rev-vdW-DF2 run on unmodified titanium (0001), ordered monolayer of the carboxylic acid C11H5F17O2 (R-COOH → RCOO* + ½ H2, R = 1H,1H,2H,2H-perfluorodecyl), 2.25 molecules per nm², 1 per cell (remark: this kind of calculation missed its lab check; r2SCAN+rVV10's magnetism here may be an artefact; a carboxylate has bent over, and binds through its carbon too; without spin, though the layer may be magnetic) finished: z_max(molecules) − z_max(uncoated surface), excluding H atoms = 10.4 Å
rev-vdW-DF2 run on bare monoclinic ZrO2(-111), ordered monolayer of the carboxylic acid C13H23F3O2 (R-COOH → RCOO* + H*, R = 12,12,12-trifluorododecyl, H* on a surface anion), 4.51 molecules per nm², 2 per cell (remark: this kind of calculation missed its lab check) finished: z_max(molecules) − z_max(uncoated surface), excluding H atoms = 14.6 Å
rev-vdW-DF2 run on bare Al(111), ordered monolayer of the carboxylic acid C12H24O3 (R-COOH → RCOO* + ½ H2, R = 11-hydroxyundecyl), 3.63 molecules per nm², 1 per cell (remark: this kind of calculation missed its lab check) finished: z_max(molecules) − z_max(uncoated surface), excluding H atoms = 12.5 Å
rev-vdW-DF2 run on bare Ir(111), ordered monolayer of the thiol C2H6S (R-SH → RS* + ½ H2, R = ethyl), 4.49 molecules per nm², 2 per cell (remark: this kind of calculation missed its lab check) finished: z_max(molecules) − z_max(uncoated surface), excluding H atoms = 4.0 Å